First-principles data

Compound, System, Functional, Result
protolytic elimination of HF from RuF5 + H2O2 to form Ru(OOH)F4 in the gas phase, -, ωB97X-D3(BJ), first reactant's reacting Ru–F bond length 1.83 Å; Mayer bond order of the reacting Ru-F bond in the first reactant 0.89; Hirshfeld charge of Ru in the first reactant 1.02 e; internuclear distance of the reacting H–O bond in the second reactant 0.97 Å; Mayer bond order of the reacting H-O bond in the second reactant 0.98
Ru(OH)F4 + H2O → Ru(OH)2F3 + HF protolysis transition state in the gas phase, S = 3/2, ωB97X-D3(BJ), r_Ru–F (breaking bond) 2.14 Å; MBO of the breaking Ru–F bond 0.38; r_H–O (breaking bond) 1.38 Å; MBO of the breaking H–O bond 0.30; r(Ru–O) for the bond being formed 1.97 Å; BO_Mayer(Ru–O) of the forming bond 0.77
first-order saddle point on the gas-phase ligand-exchange pathway from RuF5 + GeH4 to RuHF4 + GeH3F, S = 3/2, ωB97X-D3(BJ), r_Ru–F (breaking bond) 1.95 Å; MBO of the breaking Ru–F bond 0.55; r_Ge–H (breaking bond) 1.88 Å; MBO of the breaking Ge–H bond 0.28; r(Ru–H) for the bond being formed 1.68 Å; BO_Mayer(Ru–H) of the forming bond 0.63